| Crystal | Space group | Case | Functional | Result |
|---|---|---|---|---|
| KBa3Hf2NbO10 | Amm2 | - | a learned potential, on slabs that it relaxed and DFT didn't | mean surface energy γ of the equilibrium morphology (slabs relaxed by ML force field, not by DFT) 0.76 J/m²; relative area of the predominant {hkl} family on the equilibrium crystal shape (ECS), from MLIP-optimized slabs without DFT reoptimization 57 %; Wulff shape flatness (MLIP-relaxed slabs, no DFT relaxation) 2.47; Wulff shape elongation (MLIP-relaxed slabs, no DFT relaxation) 1.13; Wulff shape sphericity (MLIP-relaxed slabs, no DFT relaxation) 0.75 |
| Pd2PtB | Pnma | - | r²SCAN | ρ 13.52 g cm⁻³; energy above the convex hull of competing phases -1 meV per atom; atomization energy per atom 5.28 eV atom⁻¹; N(EF) 0.35 per eV per atom |
| Rb2CuTaTe2Se2 | C2/c | - | r2SCAN+rVV10 | heat of formation -0.93 eV atom⁻¹ |
| Ti2Rh3GeSb3 | P3m1 | (0001) slab | RPBE | RPBE ΔE_ads(*O) 1.17 eV; DFT-RPBE CO adsorption energy -0.56 eV; ΔE(*O) − ΔE(*CO) (GGA-RPBE) 1.73 eV |
| NaSi19C18H15 | P1 | - | HSE | calculated band gap 2.82 eV |
| LiBa7Cu4Ir4O24 | P1 | - | r2SCAN+U | calculated band gap 0.00 eV |
| V3WRe5Al | P4mm | (110) slab | r²SCAN | work function φ 4.92 eV |
| CaMg2SbI3 | P-3m1 | - | r²SCAN | average volume per atom 35.8 A^3/atom |